Q: What does r2SCAN give for Ho3IrB7 (Cmcm)?
A: The bulk modulus B0 is 187 GPa.

As measured, ZnFe2O4 (Fd-3m) has a bulk modulus of 182.4 GPa (franklinite, single crystal, adiabatic, synthetic crystal, ultrasonic).
Task: estimate the r2SCAN result for spinel ZnFe2O4 (Fd-3m).
Answer: bulk modulus B0 183 GPa

Q: What does r2SCAN give for Y2Be2GeO7 (P-42_1m)?
A: The bulk modulus B0 is 165 GPa.

Q: What does r2SCAN give for Nb3P (I-4)?
A: The bulk modulus B0 is 205 GPa.

Task: estimate the r2SCAN+rVV10 result for RbLi2BO3 (Pnma).
Answer: bulk modulus B0 57 GPa

Task: estimate the r2SCAN result for AcAgSe2 (P2_1/c).
Answer: bulk modulus B0 55 GPa

Q: What does r2SCAN+rVV10 give for MgPdZn2 (I4/mmm)?
A: The bulk modulus B0 is 111 GPa.

Q: What does r2SCAN give for trisodium antimonate (P2/c)?
A: The bulk modulus B0 is 78 GPa.

Task: estimate the r2SCAN result for L21 Pd2MnSn.
Answer: bulk modulus B0 141 GPa

Q: What does r2SCAN give for SrAg2Au4 (I4/mmm)?
A: The bulk modulus B0 is 94 GPa.

Q: What does r2SCAN give for Ca2RuIrO6 (P2_1/c)?
A: The bulk modulus B0 is 194 GPa.

Q: What does r2SCAN give for Zr4CN (Imma)?
A: The bulk modulus B0 is 139 GPa.

Task: estimate the r2SCAN+rVV10 result for RbIn2As2 (C2/m).
Answer: bulk modulus B0 33 GPa

Q: What does r2SCAN give for NaLiSi2O5·2H2O (C2/c)?
A: The bulk modulus B0 is 53 GPa.

Task: estimate the r2SCAN+rVV10 result for Hf2Sb3Te (Pnnm).
Answer: bulk modulus B0 89 GPa

Q: What does r2SCAN+rVV10 give for dipotassium pentasulfide (P2_12_12_1)?
A: The bulk modulus B0 is 18 GPa.